According to PBE0-D3(BJ)//ωB97X-D3(BJ), gaseous TiCl3Br (name: bromotrichlorotitanium) has a vertical ionization energy of 10.91 eV. At the B2GP-PLYP-D3(BJ)//ωB97X-D3(BJ) level, gaseous HfMe (name: methylhafnium) (remark: not checked against measurements) shows a vertical ionization energy of 6.41 eV, an adiabatic ionization energy of 6.37 eV and a vertical electron affinity of 0.00 eV. At the CCSD(T)//ωB97X-D3(BJ) level, gaseous GeH2F (name: fluorogermyl radical) (remark: not checked against measurements) shows a vertical ionization energy of 9.29 eV, an adiabatic ionization energy of 8.23 eV, a vertical electron affinity of 1.38 eV, an adiabatic electron affinity of 2.03 eV and an anion vertical detachment energy of 2.61 eV. According to r2SCAN-D4//ωB97X-D3(BJ), gaseous BrF3 (name: bromine trifluoride) (remark: not checked against measurements) has a vertical ionization energy of 11.76 eV, an adiabatic ionization energy of 11.71 eV, a vertical electron affinity of 1.47 eV, an adiabatic electron affinity of 3.45 eV and an anion vertical detachment energy of 4.66 eV. At the CCSD(T)//ωB97X-D3(BJ) level, gaseous TaO2Br (name: bromodioxotantalum) (remark: not checked against measurements) shows a vertical ionization energy of 10.78 eV, an adiabatic ionization energy of 10.48 eV, a vertical electron affinity of 2.60 eV, an adiabatic electron affinity of 2.78 eV and an anion vertical detachment energy of 2.92 eV. At the B2GP-PLYP-D3(BJ)//ωB97X-D3(BJ) level, gaseous Rh(acac) (name: (acetylacetonato)rhodium) (remark: not checked against measurements; a ground state's spin is unsure) shows a vertical ionization energy of 7.02 eV, an adiabatic ionization energy of 6.88 eV, a vertical electron affinity of 0.77 eV, an adiabatic electron affinity of 0.52 eV and an anion vertical detachment energy of 0.54 eV. According to ωB97M-V//ωB97X-D3(BJ), gaseous GeCl3(StBu) (name: (tert-butanethiolato)trichlorogermane) (remark: not checked against measurements) has a vertical ionization energy of 9.52 eV, an adiabatic ionization energy of 9.11 eV, a vertical electron affinity of 0.24 eV, an adiabatic electron affinity of 1.56 eV and an anion vertical detachment energy of 3.21 eV. According to PBE0-D3(BJ)//ωB97X-D3(BJ), gaseous NbS (name: niobium monosulfide) (remark: not checked against measurements) has a vertical ionization energy of 7.38 eV, an adiabatic ionization energy of 7.37 eV and a vertical electron affinity of 1.02 eV.